DFT results

Formula  Space group  System  Theory  Remark  Result
BaSr2FeO5  -  slab model of the (010) surface, about 12 Å thick (on the ordered crystal's own axes), with S for the outermost O  r2SCAN  doubtful  work function 3.89 eV
BaOsTeO6  P312  neutral O vacancy, 27-atom cell  M11  doubtful  calculated maximum bandgap in the neighbourhood of the Fermi energy 5.682 eV; calculated HOMO-LUMO gap 5.682 eV; net spin magnetic moment per cell 4 μB; max. atomic spin moment m_s 2.313 μB
Cr2WMoN4  P-6m2  (11-20) surface plane, 7.0 Å film  r2SCAN  doubtful  net magnetization 0.76 μB/atom
AgZnPS2O2  C2  -  WC  -  average volume per atom 17.4 Å³ per atom
LaRu2GeSi  I4mm  neutral La vacancy, 25-atom cell  HSE12  -  density of states within about 0.4 eV of the Fermi energy 0.298 states/eV per atom
Au2AgAlTe4  I-42m  Mn incorporated on the Au sublattice, 1 in 8  r2SCAN  -  density of states within about 0.4 eV of the Fermi energy 0.501 states/eV per atom; spin polarization P close to the Fermi level 5.20 %; net spin magnetic moment per cell 4.197 μB; max. atomic spin moment m_s 4.407 μB
LaAuAsH  P3m1  -  v2-sregTM  -  hole effective mass (harmonic mean over directions) 0.154 m₀
In4GaAlN6  R3  C substituting for N (next to 4 In), 1 in 12  MACE-MPA-0 (machine-learned potential)  -  substitution energy 2.08 eV
TiPtS4  I41md  -  HSE06  -  calculated band gap 0.00 eV
CuZnOS  P3m1  (11-20) surface plane, 6.6 Å film  PBEsol  -  nearest-neighbor distance averaged over all atoms 1.975 angstrom; geometric slab thickness excluding atomic radii 5.746 angstrom; smallest interatomic separation 1.841 angstrom
Ir3InAl2  P4/mmm  (110) surface plane, 6.3 Å film  PET-MAD-S 1.6 (machine-learned potential)  -  γ_surf 1.98 J m-2
Ba2Pt3PdGe4  P-4m2  neutral Ba vacancy, 30-atom cell  rMS-RPBEl  -  density of states within about 0.4 eV of the Fermi energy 0.529 states/eV per atom
SrLaAuSTe2  Cmcm  (010) surface plane, 21.6 Å film  HSE06  -  ionization potential (IP) 4.05 eV
Y2Au3Al4Sn  C222  Zn incorporated on the Al sublattice (site 1 of 3), 1 in 12  PBEsol  doubtful: it relaxed to a cell whose proportions differ from the given one's by over 8%  density of states within about 0.4 eV of the Fermi energy 0.341 states/eV per atom
HfTi5Te18  P1  -  PET-OMat-S (machine-learned potential)  doubtful: it includes the strain energy of another functional's geometry  formation energy -0.51 eV atom⁻¹
Y8As3Te4S  R-3m  neutral S-on-Te antisite (site 1 of 2), 32-atom cell, from the pure elements  PBEsol  -  E_form -0.72 eV
SrSn5  Immm  (010) surface plane, 13.9 Å film  TASK  doubtful  density of states within about 0.2 eV of the Fermi energy 0.472 states/eV per atom
Zn2SeTe  Cm  (010) surface plane, 6.2 Å film  HSE06  -  γ_surf 0.32 J m-2
In2Si2O7  C2/m  Ga incorporated on the In sublattice, 1 in 8  PBEsol  -  calculated maximum bandgap in the neighbourhood of the Fermi energy 2.917 eV; calculated HOMO-LUMO gap 2.917 eV
Nb5Te4  I4/m  Ir incorporated on the Nb sublattice (7-fold site), 1 in 15  r2SCAN  -  density of states within about 0.4 eV of the Fermi energy 0.601 states/eV per atom
Nb3VN4  P3m1  neutral N vacancy (site 3 of 4), 32-atom cell  r2SCAN+SOC  -  density of states within about 0.4 eV of the Fermi energy 0.536 states/eV per atom
Sr3SiO  Pnma  Sn substituting for Si, 1 in 8  r2SCAN  -  a-axis length 7.153 angstrom; lattice parameter b 10.12 angstrom; unit-cell parameter c 7.149 angstrom; ⟨d_NN⟩ (dopant site, 8-fold coordination) 3.472 angstrom; change in average atomic volume 0.775 %
Sc4As3S  Cmmm  vanadium incorporated on the Sc sublattice (next to 4 As and 2 S), 1 in 16  r2SCAN  -  density of states within about 0.4 eV of the Fermi energy 0.236 states/eV per atom; spin polarization P close to the Fermi level 0.09 %; net spin magnetic moment per cell 2.44 μB; max. atomic spin moment m_s 2.460 μB
SrCa2Ga  P4/mmm  (110) surface plane, 10.6 Å film  r2SCAN  -  γ_surf 0.49 J m-2